Calculated properties

| compound | space group | functional | formation energy [eV atom⁻¹] |
|---|---|---|---|
| tetragonal copper zinc aluminum selenide (CuZn2AlSe4) | I-42m, no. 121 | r2SCAN+rVV10 | -0.78 |